Formula	Symmetry	System	Theory	Remark	Result	measured
InGa₃N₃As	P3m1	-	GFN1-xTB (tight binding)	-	lowest optical phonon at the zone centre (negative if imaginary) 42.04 cm⁻¹	-
tantalum pentoxide (Ta₂O₅)	Pbam	-	LDA	doubtful: it includes the strain energy of another functional's geometry	formation energy -3.04 eV per atom	Ta2O5 (phase not stated): formation enthalpy -486 kcal/mol (298 K)
rock salt tin telluride	Fm-3m	-	LDA	-	longitudinal speed of sound in a polycrystal 3.748 km/s; transverse speed of sound in a polycrystal 2.201 km/s; elastic Debye temperature 233.3 K	longitudinal speed of sound 3.23 km/s (298 K), transverse speed of sound 1750 m/s (ultrasonic pulse echo), Debye temperature 170.5 K (NaCl structure, from elastic constants, from room-temperature elastic constants)
LaLuO3	P3m1	-	rSCAN	-	hole mass (harmonic mean over directions) 1.226 m_e	-
InGaSe2	P-6m2	-	PBE+D3	-	formation energy -0.57 eV per atom	-
GeSi₂N₄	Imma	(001) biaxial strain, ε = +1.6%	GFN1-xTB (tight binding)	-	volume 9.6 Å³ per atom	-
Pb2SSe	-	sheet	GGA-PBEsol	doubtful	electron affinity 3.06 eV	-
HfTaN	Pmn21	Pmn21 order with 50% unlike pairs	optB88-vdW	-	density of states within about 0.4 eV of the Fermi level 0.317 states/eV per atom	-
GeSn₃O₈	P312	-	GGA-PBEsol	-	electron effective mass 0.45 electron masses	-
MnPtNi₆	Fm-3m	-	SevenNet-0 (machine-learned potential)	-	volume 11.6 Å³ per atom	-
Ga₄PAs₃	Pc	-	PW91	-	hole mass (harmonic mean over directions) 0.070 m_e	-
Be₅ZnO₆	Cm	-	MACE-MPA-0 (machine-learned potential)	-	bulk modulus 175 GPa	-
AuIn2	Fm-3m	-	GGA-PBEsol	-	density of states within about 0.2 eV of the Fermi level 0.346 states/eV per atom; mean Fermi velocity 11.42 10⁵ m/s	-
HfTiCN	R3m	-	GGA-PBEsol	-	formation energy -1.48 eV per atom	-
MnNiAg2	P4/mmm	-	LDA	-	density of states within about 0.2 eV of the Fermi level 0.587 states/eV per atom; mean Fermi velocity 3.763 10⁵ m/s; spin polarisation near the Fermi level -38.11 %; largest spin moment on one atom 3.563 μB	-
MoSSe	-	sheet	HSE06@PBE	-	calculated smallest direct gap 2.032 eV	-